Calculations on the etch step (*O)(*Si)(*SiF)SiF + F2(g) → (*O)(*SiF)SiF2 + *SiF (F2 breaking the Si-Si back bond; O inserted in one of its back bonds) on Si(100)-(2×1):F with one F per dimer atom (A_cell = 1.18 nm²) with r²SCAN+rVV10 yield an outward dipole difference per cell, μ_final − μ_initial, between the surfaces after and before the step, with any gaseous product desorbed of 0.02 e Å.

With r²SCAN+rVV10, we obtain for the reaction Br* + H* → HBr(g) (recombinative desorption) at an adatom and the nearest rest atom (Ge-Br and Ge-H) on otherwise clean Si(111)-2×2 with adatoms (A_cell = 1.54 nm²) a μ_after − μ_before for the surface in this step (per cell, outward component, without any gaseous product) of 0.25 e Å.